Calculated properties

[r²SCAN+rVV10] SnMoS4 (tin molybdenum sulfide) in Cm: density of states within about 0.2 eV of the Fermi energy = 0.294 states/eV per atom
[r²SCAN+rVV10] Ti-Co compound Ti3Co in Immm, strained +1.5% in shear between [100] and [001]: density of states within about 0.2 eV of the Fermi energy = 1.076 states/eV per atom, average Fermi velocity = 2.572 10⁵ m/s, elastic strain energy = 0.707 meV atom⁻¹, shear component of the stress tensor = 1.028 GPa
[DFT (PBEsol)] Co2AlSi2 (cobalt aluminum silicide) in P-3m1, +1.5% equibiaxial strain in (10-10), other strain components zero: density of states within about 0.2 eV of the Fermi energy = 0.301 states/eV per atom, elastic strain energy = 8.008 meV atom⁻¹, ⟨σ∥⟩ (tension positive) = 6.822 GPa
[HSE06 hybrid DFT] Ag-Cu-In compound Ag2CuIn in I4/mmm: density of states within about 0.2 eV of the Fermi energy = 0.268 states/eV per atom
[MS2] MoAl in Pm-3m: density of states within about 0.2 eV of the Fermi energy = 1.374 states/eV per atom, average Fermi velocity = 4.365 10⁵ m/s
[r²SCAN+D3(BJ)] Y-Sc-Cu compound YScCu2 in P4/mmm: density of states within about 0.2 eV of the Fermi energy = 0.606 states/eV per atom, average Fermi velocity = 4.784 10⁵ m/s, polarization-averaged intraband plasma energy = 4.880 eV, basal-plane Drude plasma energy ħω_p = 5.239 eV, Drude ħω_p (c-axis component) = 4.069 eV, orientationally averaged ρλ figure of merit = 11.34 10⁻¹⁶ Ω m²
[r2SCAN meta-GGA] TiMoN2 (titanium molybdenum nitride) in Amm2: density of states within about 0.2 eV of the Fermi energy = 0.224 states/eV per atom
[r2SCAN meta-GGA] Hf-Pt compound HfPt4 in I4/m: density of states within about 0.2 eV of the Fermi energy = 0.917 states/eV per atom